First-principles data

With revPBE+D3(BJ), we obtain for 1T-tin diselenide ((0001) biaxial strain, ε = +1.2%) a ΔE vs. the undeformed cell of 2.398 meV per atom and an average in-plane normal stress (+ tensile, − compressive) of 1.276 GPa.
Calculations on ordered W0.5Mo0.5Te2 (P-6m2) with SevenNet-l3i5 (machine-learned potential) (remark: doubtful: it includes the strain energy of another functional's geometry) yield a formation enthalpy of -0.20 eV/atom.